First-principles data

monoclinic Cu2Ge(PO4)2(OH)2·4H2O in P2_1/c
functional: DFT (r2SCAN)
rms vibrational amplitude of copper along a single axis at T = 298 K: 0.096 Å
rms vibrational amplitude of germanium along a single axis at T = 298 K: 0.077 Å
rms vibrational amplitude of hydrogen along a single axis at T = 298 K: 0.195 Å
rms vibrational amplitude of phosphorus along a single axis at T = 298 K: 0.082 Å
rms vibrational amplitude of oxygen along a single axis at T = 298 K: 0.114 Å

rhombohedral sodium gallate in R-3m
functional: DFT (r2SCAN)
rms vibrational amplitude of sodium along a single axis at T = 298 K: 0.087 Å
rms vibrational amplitude of gallium along a single axis at T = 298 K: 0.061 Å
rms vibrational amplitude of oxygen along a single axis at T = 298 K: 0.068 Å

BiPdSbO6 in P312
functional: DFT (r2SCAN)
rms vibrational amplitude of bismuth along a single axis at T = 298 K: 0.077 Å
rms vibrational amplitude of palladium along a single axis at T = 298 K: 0.060 Å
rms vibrational amplitude of antimony along a single axis at T = 298 K: 0.063 Å
rms vibrational amplitude of oxygen along a single axis at T = 298 K: 0.086 Å

Ba3Ru2O9 in R-3c
functional: DFT (r2SCAN)
rms vibrational amplitude of barium along a single axis at T = 298 K: 0.100 Å
rms vibrational amplitude of ruthenium along a single axis at T = 298 K: 0.078 Å
rms vibrational amplitude of oxygen along a single axis at T = 298 K: 0.107 Å

MgAl2Te4 in I-4
functional: r2SCAN+rVV10
rms vibrational amplitude of magnesium along a single axis at T = 298 K: 0.132 Å
rms vibrational amplitude of aluminum along a single axis at T = 298 K: 0.117 Å
rms vibrational amplitude of tellurium along a single axis at T = 298 K: 0.117 Å

C15 TaCo2 in Fd-3m
functional: DFT (r2SCAN)
rms vibrational amplitude of tantalum along a single axis at T = 298 K: 0.071 Å
rms vibrational amplitude of cobalt along a single axis at T = 298 K: 0.061 Å

monoclinic Ba3Ge2N2 in P2_1/m
functional: r2SCAN+rVV10
rms vibrational amplitude of barium along a single axis at T = 298 K: 0.099 Å
rms vibrational amplitude of germanium along a single axis at T = 298 K: 0.103 Å
rms vibrational amplitude of nitrogen along a single axis at T = 298 K: 0.110 Å

half-Heusler NiMgSb in F-43m
functional: DFT (r2SCAN)
rms vibrational amplitude of magnesium along a single axis at T = 298 K: 0.091 Å
rms vibrational amplitude of nickel along a single axis at T = 298 K: 0.082 Å
rms vibrational amplitude of antimony along a single axis at T = 298 K: 0.073 Å

tetragonal PbCs in I4_1/acd
functional: DFT (r2SCAN)
rms vibrational amplitude of cesium along a single axis at T = 298 K: 0.201 Å
rms vibrational amplitude of lead along a single axis at T = 298 K: 0.175 Å

Zn2Cr3O8 in P63mc
functional: r2SCAN+U
rms vibrational amplitude of zinc along a single axis at T = 298 K: 0.076 Å
rms vibrational amplitude of chromium along a single axis at T = 298 K: 0.064 Å
rms vibrational amplitude of oxygen along a single axis at T = 298 K: 0.074 Å

type-I clathrate silicon in Pm-3n
functional: DFT (r2SCAN)
rms vibrational amplitude of silicon along a single axis at T = 298 K: 0.078 Å

rhombohedral V2CrGaO6 in R3
functional: r2SCAN+U
rms vibrational amplitude of gallium along a single axis at T = 298 K: 0.064 Å
rms vibrational amplitude of chromium along a single axis at T = 298 K: 0.057 Å
rms vibrational amplitude of vanadium along a single axis at T = 298 K: 0.059 Å
rms vibrational amplitude of oxygen along a single axis at T = 298 K: 0.070 Å

L12 Pt3Co
functional: DFT (r2SCAN)
rms vibrational amplitude of cobalt along a single axis at T = 298 K: 0.072 Å
rms vibrational amplitude of platinum along a single axis at T = 298 K: 0.063 Å

tetragonal In2Nd2BaO7 in P4_2/mnm
functional: DFT (r2SCAN)
rms vibrational amplitude of barium along a single axis at T = 298 K: 0.094 Å
rms vibrational amplitude of neodymium along a single axis at T = 298 K: 0.069 Å
rms vibrational amplitude of indium along a single axis at T = 298 K: 0.063 Å
rms vibrational amplitude of oxygen along a single axis at T = 298 K: 0.093 Å

Ba2Mn2OSe2F2 in I4/mmm
functional: DFT (r2SCAN)
rms vibrational amplitude of barium along a single axis at T = 298 K: 0.096 Å
rms vibrational amplitude of manganese along a single axis at T = 298 K: 0.110 Å
rms vibrational amplitude of oxygen along a single axis at T = 298 K: 0.117 Å
rms vibrational amplitude of selenium along a single axis at T = 298 K: 0.097 Å
rms vibrational amplitude of fluorine along a single axis at T = 298 K: 0.110 Å

tetragonal WTa8 in I4/mmm
functional: DFT (r2SCAN)
rms vibrational amplitude of tantalum along a single axis at T = 298 K: 0.064 Å
rms vibrational amplitude of tungsten along a single axis at T = 298 K: 0.060 Å

monoclinic Cr2MnSe6 in C2/m
functional: r2SCAN+rVV10
rms vibrational amplitude of manganese along a single axis at T = 298 K: 0.093 Å
rms vibrational amplitude of chromium along a single axis at T = 298 K: 0.102 Å
rms vibrational amplitude of selenium along a single axis at T = 298 K: 0.096 Å

tetragonal MoSnInO6 in P4_2nm
functional: r2SCAN+U
rms vibrational amplitude of indium along a single axis at T = 298 K: 0.063 Å
rms vibrational amplitude of tin along a single axis at T = 298 K: 0.057 Å
rms vibrational amplitude of molybdenum along a single axis at T = 298 K: 0.054 Å
rms vibrational amplitude of oxygen along a single axis at T = 298 K: 0.075 Å

trigonal Al2SrSi2 in P-3m1
functional: DFT (r2SCAN)
rms vibrational amplitude of strontium along a single axis at T = 298 K: 0.092 Å
rms vibrational amplitude of aluminum along a single axis at T = 298 K: 0.089 Å
rms vibrational amplitude of silicon along a single axis at T = 298 K: 0.084 Å

SrSiTeO6 in P312
functional: DFT (r2SCAN)
rms vibrational amplitude of strontium along a single axis at T = 298 K: 0.083 Å
rms vibrational amplitude of silicon along a single axis at T = 298 K: 0.065 Å
rms vibrational amplitude of tellurium along a single axis at T = 298 K: 0.058 Å
rms vibrational amplitude of oxygen along a single axis at T = 298 K: 0.078 Å

cubic Sn12SrNa10 in I-43m
functional: DFT (r2SCAN)
rms vibrational amplitude of sodium along a single axis at T = 298 K: 0.189 Å
rms vibrational amplitude of strontium along a single axis at T = 298 K: 0.106 Å
rms vibrational amplitude of tin along a single axis at T = 298 K: 0.151 Å

tetragonal TiCu4Te4 in I-42m
functional: DFT (r2SCAN)
rms vibrational amplitude of copper along a single axis at T = 298 K: 0.118 Å
rms vibrational amplitude of titanium along a single axis at T = 298 K: 0.083 Å
rms vibrational amplitude of tellurium along a single axis at T = 298 K: 0.098 Å

NaBaAlS3 in Pnma
functional: DFT (r2SCAN)
rms vibrational amplitude of sodium along a single axis at T = 298 K: 0.175 Å
rms vibrational amplitude of barium along a single axis at T = 298 K: 0.111 Å
rms vibrational amplitude of aluminum along a single axis at T = 298 K: 0.105 Å
rms vibrational amplitude of sulfur along a single axis at T = 298 K: 0.116 Å

tetragonal PdBaGe3 in I4mm
functional: DFT (r2SCAN)
rms vibrational amplitude of barium along a single axis at T = 298 K: 0.089 Å
rms vibrational amplitude of palladium along a single axis at T = 298 K: 0.085 Å
rms vibrational amplitude of germanium along a single axis at T = 298 K: 0.095 Å